Calculated properties

NiCuSe2S2 [P2/m], +1.5% [001] uniaxial strain, lateral dimensions fixed by optB88-vdW => calculated bandgap energy 0.00 eV
Mn3Ga [P21/m] by PBE => calculated bandgap energy 0.00 eV [expt.: Mn3Ga (tetragonal DO22, I4/mmm): band gap = 0 eV (a metal, no gap)]
PbLaNi2S6 [Fm-3m] by PBE => calculated bandgap energy 0.00 eV
Li2SrSnS4 [I-42m], at 3 GPa by GW (G0W0 from PBEsol) => calculated bandgap energy 3.92 eV [expt.: Li2SrSnS4 (tetragonal, I-42m) at ambient pressure: band gap = 3.1 eV]
BiSbS3, freestanding sheet by PBEsol+D3(BJ) => calculated bandgap energy 0.82 eV
wurtzite-derived ZnSiN2, under +6.75% shear between [010] and [001] by HSE06@PBE => calculated bandgap energy 4.49 eV
TiS2, freestanding sheet by HSE06 => calculated bandgap energy 0.55 eV
CuPt-ordered GaAlAs2 [R3m], at 1.5 GPa by r²SCAN => calculated bandgap energy 1.44 eV